Computed values

tetragonal MoCo₃ (I4/mmm, No. 139), at the lattice parameters of CrCo₃ by DFT (PBEsol) → average DOS within approximately ±0.2 eV of the Fermi level 1.074 states/eV per atom, average electron speed at the Fermi level 2.420 10⁵ m/s, spin polarisation in the vicinity of the Fermi level -6.26 %, largest local magnetic moment (spin contribution) 0.623 Bohr magnetons